First-principles data

formula & symmetry & system & functional & result & experiment \\
\hline
hexagonal ZnIn2S4 & P-3m1 & - & r2SCAN & calculated widest DOS gap near the Fermi level EF 0.533 eV; calculated ε(lowest unoccupied) − ε(highest occupied) 0.533 eV & ZnIn2S4 (layered): band gap = 2.96 eV (77 K, E perpendicular to c, reflectivity) \\
monoclinic tin tantalum niobium oxide (SnTaNbO6) & Cm, monoclinic & neutral point defect V(O) (site 5 of 6), 27-atom simulation cell, with respect to the elemental phases & MACE-MPA-0 (machine-learned potential) & ΔEf 6.0 eV & - \\